{"compound": "LaYRhNi", "space_group": "Amm2, No. 38", "method": "AM05", "remark": "doubtful: it includes the strain energy of another functional's geometry", "formation energy [eV/atom]": -0.5}